Computed values

* bare Cu(111) versus methylated amorphous SiO2 (a model of SiOCH), with 2.8 Si-CH3 and 1.4 OH per nm², initial uptake of bis(ethylcyclopentadienyl)ruthenium after the inhibitor hexamethyldisilazane (100 Pa; a layer with a one-molecule gap in each cell wherever it stays, which leaves SiOCH with none), precursor at 10 Pa: transition-state theory on r²SCAN+rVV10 (no better than guessing on published processes) (remark: this method missed its lab check on sticking probabilities; first steps on ideal surfaces, not a film's selectivity; one patch of a glass that a learned potential made; the slab may have a lower form; this approach missed its lab check on selectivity; uptake on Cu(111) may be too high; uptake on SiOCH may be too high) log10 of the uptake rate on Cu(111) over that on SiOCH (250 °C) 15.8, log10 of the uptake rate on Cu(111) over that on SiOCH (350 °C) 12.6